HSE06 on r2SCAN+rVV10 geometries run on α-PbO₂ phase of TiO₂ with 1 W substituting for Ti and 2 N for O per 16-formula-unit cell, lowest arrangement found, stress-free (remark: the same calculation in r2SCAN+rVV10 missed its lab check; these methods wrongly put other TiO2 phases below rutile; the α-PbO2-type cell's phonons weren't tested) finished: E_rel (rutile reference) = 1.0 meV per formula unit
HSE06 on r2SCAN geometries run on amorphous In-Ga-Zn oxide (In:Ga:Zn = 2:3:1), Ga atom (with a share of the trapped electrons; neighbours O at 1.90, 1.97, 1.97 and 2.00 Å; nearest metal Ga at 2.91 Å; 1.83 Å from the defect) at an O vacancy (charge 0; the missing O was bonded to 1 In and 2 Ga; nearest metals In at 1.6 Å, Ga at 1.8 Å, Ga at 2.1 Å, In at 2.9 Å and In at 3.6 Å) (remark: such values missed their lab check; a learned potential made the glass) finished: NQCC C_Q for Ga-71 = 23.3 MHz, quadrupolar asymmetry parameter ηQ = 0.11
r2SCAN meta-GGA run on MgZnO2 (Pmc21) with Si on 12.5% of the Zn sites (2.6×10²¹ cm⁻³), ordered alloy, periodic array of neutral dopants, at the undoped r2SCAN lattice, site symmetry m, no spin-orbit coupling (remark: not checked against measurements; the host is distorted throughout the cell) finished: doping-induced shift of the lowest sublevel of the split valence band edge = -0.515 eV, SW of the lowest VBM sublevel = 11 %, valence band edge shift due to doping (second split component from the bottom) = -0.446 eV, spectral weight in the next-to-lowest level arising from valence band edge splitting = 9 %, doping-induced shift of the third-lowest level into which the valence band edge splits = -0.037 eV, third-lowest split VB-edge level spectral weight = 45 %
a mean-field microkinetic model on r2SCAN+rVV10//rev-vdW-DF2 (worse than guessing on published processes) run on thermal atomic layer deposition of ruthenium on Ru(101̄1) with Ru(C₆H₆)(CHD) as precursor and N₂H₄ as co-reactant, doses: 10 Pa for 2 s then 100 Pa for 10 s, with 5 s purges, chd: 1,3-cyclohexadiene (remark: this model missed its lab check; the model has no sink for the precursor's carbon, so any that stays limits growth; near this end, growth that counts as self-limited may still rise with the dose; near this end, the cycles swing, perhaps falsely, and their mean is taken) finished: ALD window start temperature (temperature scan 50 to 400 °C) = 400 °C
LAK on r2SCAN geometries run on amorphous Ga-Zn oxide (Ga:Zn = 1:1), Zn atom (with a share of the trapped electrons; neighbours O at 1.98, 1.98 and 2.28 Å; nearest metal Ga at 2.38 Å; 2.39 Å from the defect) at interstitial H (charge -1; as a hydroxyl; nearest metals Ga at 2.3 Å, Zn at 2.4 Å, Zn at 2.6 Å, Zn at 2.7 Å and Zn at 2.9 Å) (remark: such values missed their lab check; a learned potential made the glass; metals trap two of the electrons) finished: ⁶⁷Zn quadrupolar coupling constant C_Q = 27.8 MHz, quadrupolar asymmetry parameter ηQ = 0.65
ωB97X-D3(BJ) run on gas-phase oxidative addition TaHCp2 + HBr → TaH2Cp2Br finished: distance in the product between the formerly bonded Br and H atoms = 2.57 Å, Br–H Mayer bond order in the product (broken bond) = 0.00, length of the newly formed Ta–Br bond in the product = 2.66 Å, MBO of the newly formed Ta–Br bond in the product = 0.82, length of the newly formed Ta–H bond in the product = 1.75 Å, MBO of the newly formed Ta–H bond in the product = 0.86
LAK on r2SCAN geometries run on InGaZnO4 (R3m) with B on 6.25% of the Ga sites (7.7×10²⁰ cm⁻³), crystal with Ga and Zn in separate layers, periodic array of neutral dopants, at the undoped r2SCAN lattice, site symmetry m, no spin-orbit coupling (remark: not checked against measurements) finished: energy shift of the bottom of the conduction band on doping, with the cores of the host atoms lined up = -0.026 eV, spectral weight retained by the conduction band edge = 96 %, atom-projected weight of B at the conduction band edge EC = 0.5 %
r2SCAN meta-GGA run on amorphous In-Ga-Zn oxide (In:Ga:Zn = 2:1:2), O atom (bonded to 1 In, 1 Ga and 1 Zn; 3.60 Å from the defect) at an O vacancy (charge +2; the missing O was bonded to 2 In and 1 Ga; nearest metals Ga at 2.0 Å, In at 2.4 Å, In at 2.4 Å, Zn at 3.1 Å and Ga at 3.3 Å) (remark: not checked against measurements; a learned potential made the glass; without the cell's charged background, about 0.2 eV higher per unit of positive charge; with the core hole its sign may differ) finished: O 1s binding energy shift without final-state effects, relative to the O average in the defect-free film = 0.01 eV, initial-state O 1s core-level binding energy shift relative to the same atom in the defect-free structure = 0.28 eV
r2SCAN+rVV10 run on InAs(110) clean surface, reaction NH3(g) → NH2* + H* (dissociative adsorption; NH2 goes to the In atom and H to the As atom) at two bonded surface atoms (bare In and bare As), 1.57 nm² cell finished: R(N-In) in the transition-state geometry, new bond = 2.10 Å, R(H-As) in the transition-state geometry, new bond = 1.65 Å, R(N-H) in the transition-state geometry, bond broken = 1.65 Å, lower bound on ν‡ (imaginary mode, absolute value) = 557 cm-1
HISS run on C on Si's site near the interface of SiO2 on 4H-SiC(1-100), 0.3 Å into the amorphous SiO2 from interface 1, at a site bonded to 1 C + 3 O (remark: one site in one model; includes a wider rearrangement of the stack; involves a charge that breaks a bond of the interface's own; the same calculation in HSE06 missed its lab check) finished: effective correlation energy U for defect charge q = -1 = -2.23 eV
ωB97X-D3(BJ) run on gaseous Nb(tBu)Cl4, name: (tert-butyl)tetrachloroniobium finished: ZPVE = 3.471 eV
r2SCAN meta-GGA run on amorphous In-Ga-Zn oxide (In:Ga:Zn = 3:2:1), O atom (bonded to 1 In and 2 Ga; 2.62 Å from the defect) at an O vacancy holding two H (charge 0; as two H on metals; the missing O was bonded to 1 In, 1 Ga and 1 Zn; nearest metals Ga at 1.8 Å, Zn at 1.9 Å, In at 2.2 Å, Ga at 3.2 Å and Ga at 3.5 Å) (remark: such values missed their lab check; a learned potential made the glass) finished: ¹⁷O C_Q = 5.87 MHz, quadrupolar asymmetry parameter ηQ = 0.37